Calculated properties

At the r2SCAN level, GdIrGe2 [Immm] shows a mean atoms-in-molecules (AIM) charge on Gd of 1.62 e, a mean atoms-in-molecules (AIM) charge on Ir of -1.34 e and a mean atoms-in-molecules (AIM) charge on Ge of -0.14 e.

At the r2SCAN level, Fe4NiIr [P21/m] shows a mean atoms-in-molecules (AIM) charge on Fe of 0.22 e, a mean atoms-in-molecules (AIM) charge on Ni of -0.05 e and a mean atoms-in-molecules (AIM) charge on Ir of -0.84 e.

At the r2SCAN level, Na2LiRhH6 [P-3m1, no. 164] shows a mean atoms-in-molecules (AIM) charge on Na of 0.86 e, a mean atoms-in-molecules (AIM) charge on Li of 0.88 e, a mean atoms-in-molecules (AIM) charge on Rh of -0.01 e and a mean atoms-in-molecules (AIM) charge on H of -0.43 e.

According to r2SCAN, TaV2Rh [P42/mmc, no. 131] has a mean atoms-in-molecules (AIM) charge on Ta of 0.59 e, a mean atoms-in-molecules (AIM) charge on V of 0.68 e and a mean atoms-in-molecules (AIM) charge on Rh of -1.95 e.

According to r2SCAN+U, W2O2(PO4)(P2O7) [P-1, no. 2] has a mean atoms-in-molecules (AIM) charge on W of 3.08 e, a mean atoms-in-molecules (AIM) charge on P of 3.91 e and a mean atoms-in-molecules (AIM) charge on O of -1.38 e.

According to r2SCAN, Ag4CuF5 [I4/m, no. 87] has a mean atoms-in-molecules (AIM) charge on Ag of 0.55 e, a mean atoms-in-molecules (AIM) charge on Cu of 1.47 e and a mean atoms-in-molecules (AIM) charge on F of -0.74 e.

According to r2SCAN+rVV10, CuAs7PS7Br [P21/c, no. 14] has a mean atoms-in-molecules (AIM) charge on Cu of 0.49 e, a mean atoms-in-molecules (AIM) charge on As of 0.48 e, a mean atoms-in-molecules (AIM) charge on P of 0.96 e, a mean atoms-in-molecules (AIM) charge on S of -0.61 e and a mean atoms-in-molecules (AIM) charge on Br of -0.58 e.

According to r2SCAN+rVV10, Sr5PbS6 [C2/m, no. 12] has a mean atoms-in-molecules (AIM) charge on Sr of 1.52 e, a mean atoms-in-molecules (AIM) charge on Pb of 1.04 e and a mean atoms-in-molecules (AIM) charge on S of -1.44 e.

According to r2SCAN, Ti3CrRu4 [P4/mmm, no. 123] has a mean atoms-in-molecules (AIM) charge on Ti of 1.45 e, a mean atoms-in-molecules (AIM) charge on Cr of 0.83 e and a mean atoms-in-molecules (AIM) charge on Ru of -1.30 e.

At the r2SCAN level, AgZnAl14 [Amm2, no. 38] shows a mean atoms-in-molecules (AIM) charge on Ag of -1.06 e, a mean atoms-in-molecules (AIM) charge on Zn of -0.46 e and a mean atoms-in-molecules (AIM) charge on Al of 0.11 e.

According to r2SCAN, Sc5PtAl4 [P4/mmm, no. 123] has a mean atoms-in-molecules (AIM) charge on Sc of 1.37 e, a mean atoms-in-molecules (AIM) charge on Pt of -2.05 e and a mean atoms-in-molecules (AIM) charge on Al of -1.20 e.

At the r2SCAN+rVV10 level, Ba2Y3Se6 [C2/m, no. 12] shows a mean atoms-in-molecules (AIM) charge on Ba of 1.38 e, a mean atoms-in-molecules (AIM) charge on Y of 1.91 e and a mean atoms-in-molecules (AIM) charge on Se of -1.41 e.

According to r2SCAN, Ca2PdZn [P4/mmm, no. 123] has a mean atoms-in-molecules (AIM) charge on Ca of 1.31 e, a mean atoms-in-molecules (AIM) charge on Pd of -1.53 e and a mean atoms-in-molecules (AIM) charge on Zn of -1.08 e.

According to r2SCAN, LaMg6In4 [P-6m2, no. 187] has a mean atoms-in-molecules (AIM) charge on La of 1.38 e, a mean atoms-in-molecules (AIM) charge on Mg of 1.40 e and a mean atoms-in-molecules (AIM) charge on In of -2.45 e.

According to r2SCAN, Sc2HfCuAu2Zn3 [Amm2, no. 38] has a mean atoms-in-molecules (AIM) charge on Sc of 1.64 e, a mean atoms-in-molecules (AIM) charge on Hf of 1.72 e, a mean atoms-in-molecules (AIM) charge on Cu of -0.79 e, a mean atoms-in-molecules (AIM) charge on Au of -1.82 e and a mean atoms-in-molecules (AIM) charge on Zn of -0.19 e.

At the r2SCAN level, Fe2PdPt3 [Fddd, no. 70] shows a mean atoms-in-molecules (AIM) charge on Fe of 0.87 e, a mean atoms-in-molecules (AIM) charge on Pd of -0.11 e and a mean atoms-in-molecules (AIM) charge on Pt of -0.55 e.

At the r2SCAN level, Li2Mg2RuPdSn2 [P-4m2] shows a mean atoms-in-molecules (AIM) charge on Li of 0.85 e, a mean atoms-in-molecules (AIM) charge on Mg of 1.54 e, a mean atoms-in-molecules (AIM) charge on Ru of -1.88 e, a mean atoms-in-molecules (AIM) charge on Pd of -1.66 e and a mean atoms-in-molecules (AIM) charge on Sn of -0.62 e.

At the r2SCAN level, Rb4NaHg3F12 [Im-3m, no. 229] shows a mean atoms-in-molecules (AIM) charge on Rb of 0.92 e, a mean atoms-in-molecules (AIM) charge on Na of 0.91 e, a mean atoms-in-molecules (AIM) charge on Hg of 1.40 e and a mean atoms-in-molecules (AIM) charge on F of -0.73 e.

According to r2SCAN+rVV10, RbGeSbTe3 [P21/m, no. 11] has a mean atoms-in-molecules (AIM) charge on Rb of 0.78 e, a mean atoms-in-molecules (AIM) charge on Ge of 0.30 e, a mean atoms-in-molecules (AIM) charge on Sb of 0.72 e and a mean atoms-in-molecules (AIM) charge on Te of -0.60 e.

At the r2SCAN level, TiRhAl [P-62m] shows a mean atoms-in-molecules (AIM) charge on Ti of 1.38 e, a mean atoms-in-molecules (AIM) charge on Rh of -2.81 e and a mean atoms-in-molecules (AIM) charge on Al of 1.43 e.

According to r2SCAN, Co2Ni [C2/m, no. 12] has a mean atoms-in-molecules (AIM) charge on Co of 0.07 e and a mean atoms-in-molecules (AIM) charge on Ni of -0.13 e.

At the r2SCAN+U+rVV10 level, FeCl3F4 [P-1] shows a mean atoms-in-molecules (AIM) charge on Fe of 2.15 e, a mean atoms-in-molecules (AIM) charge on Cl of 0.22 e and a mean atoms-in-molecules (AIM) charge on F of -0.70 e.

At the r2SCAN level, Co5Ni7 [Cmmm, no. 65] shows a mean atoms-in-molecules (AIM) charge on Co of 0.13 e and a mean atoms-in-molecules (AIM) charge on Ni of -0.09 e.

At the r2SCAN level, Mn2PtAuSb2 [R3m] shows a mean atoms-in-molecules (AIM) charge on Mn of 0.98 e, a mean atoms-in-molecules (AIM) charge on Pt of -1.33 e, a mean atoms-in-molecules (AIM) charge on Au of -1.09 e and a mean atoms-in-molecules (AIM) charge on Sb of 0.23 e.

According to r2SCAN, Y3Co13B2 [P6/mmm, no. 191] has a mean atoms-in-molecules (AIM) charge on Y of 1.67 e, a mean atoms-in-molecules (AIM) charge on Co of -0.30 e and a mean atoms-in-molecules (AIM) charge on B of -0.52 e.

At the r2SCAN level, Y3PdSn3Ge2 [P-62m, no. 189] shows a mean atoms-in-molecules (AIM) charge on Y of 1.62 e, a mean atoms-in-molecules (AIM) charge on Pd of -1.00 e, a mean atoms-in-molecules (AIM) charge on Sn of -0.36 e and a mean atoms-in-molecules (AIM) charge on Ge of -1.39 e.

According to r2SCAN, LiCu2P2 [I4/mmm, no. 139] has a mean atoms-in-molecules (AIM) charge on Li of 0.91 e, a mean atoms-in-molecules (AIM) charge on Cu of 0.23 e and a mean atoms-in-molecules (AIM) charge on P of -0.68 e.

At the r2SCAN level, Sr2Au6Si3 [P-62m, no. 189] shows a mean atoms-in-molecules (AIM) charge on Sr of 1.45 e, a mean atoms-in-molecules (AIM) charge on Au of -0.77 e and a mean atoms-in-molecules (AIM) charge on Si of 0.58 e.

At the r2SCAN level, MnPd2 [Pnma, no. 62] shows a mean atoms-in-molecules (AIM) charge on Mn of 0.91 e and a mean atoms-in-molecules (AIM) charge on Pd of -0.46 e.

According to r2SCAN, Na3Ca4(PO4)3(TeO3) [P63] has a mean atoms-in-molecules (AIM) charge on Na of 0.89 e, a mean atoms-in-molecules (AIM) charge on Ca of 1.65 e, a mean atoms-in-molecules (AIM) charge on P of 3.87 e, a mean atoms-in-molecules (AIM) charge on Te of 2.32 e and a mean atoms-in-molecules (AIM) charge on O of -1.55 e.

According to r2SCAN+rVV10, Ba4AuI2Cl [P2/m] has a mean atoms-in-molecules (AIM) charge on Ba of 1.21 e, a mean atoms-in-molecules (AIM) charge on Au of -1.99 e, a mean atoms-in-molecules (AIM) charge on I of -0.94 e and a mean atoms-in-molecules (AIM) charge on Cl of -0.98 e.

According to r2SCAN, Fe3Ni6Rh [P21/m] has a mean atoms-in-molecules (AIM) charge on Fe of 0.44 e, a mean atoms-in-molecules (AIM) charge on Ni of -0.16 e and a mean atoms-in-molecules (AIM) charge on Rh of -0.36 e.